Computed values

crystal	space group	system	functional	remark	result
RuNi$_{3}$Al$_{4}$	P4/mmm	-	HSE	-	density of states within about 0.2 eV of the Fermi level 0.232 states/eV per atom; shear modulus (Hill average) 109.0 GPa; Young's modulus (Hill average) 272.4 GPa; elastic constant C11 289.6 GPa; elastic constant C12 145.7 GPa; elastic constant C13 103.4 GPa
AgNdNi4	F-43m, cubic	-	GGA-PBEsol	doubtful	lattice constant a 6.917 Å
SrCdO2	P4/mmm	-	SCAN	-	density of states within about 0.2 eV of the Fermi level 0.082 states/eV per atom
Ag$_{2}$ZnSiS$_{2}$Se$_{2}$	Fmm2	-	r²SCAN	-	hole mass (harmonic mean over directions) 0.720 m_e
LuSbI$_{6}$	C2	-	rVV10	-	formation energy -1.2 eV per atom
Mg$_{2}$TaN$_{3}$	C2/c	-	HSE	-	lattice constant a 9.456 Å; lattice constant b 6.156 Å; lattice constant c 5.674 Å; density 6.152 g/cm³; mean distance to the nearest neighbour 2.005 Å; β of the conventional cell 117.4 °
AlSbSiS	P3m1	-	r2SCAN+D3(BJ)	doubtful	hole mass (harmonic mean over directions) 0.222 m_e
LaSnN2I	P21/m	at 2 GPa	HSE	-	calculated band gap 1.8 eV